Simulation summary

HSE06+D3(BJ) predicts that InGaTe3 (No. 36) (+4.5% strain along [100], no Poisson relaxation) has a softest optical mode frequency at q = 0 (negative if unstable) of 25.46 cm-1. SCAN+rVV10 gives C54 TiSi2 (Fddd) (+2.4% uniaxial strain along [001]) (remark: doubtful) an elastic strain energy of 9.266 meV/atom. PBEsol predicts that SrCuSn2Si (No. 107) has a formation energy of -0.34 eV per atom. r2SCAN predicts that KLi2SbSeS3 (No. 8) has a mean electronic dielectric constant ε∞ of 4.297 and a static refractive index n(0) averaged over directions of 2.073.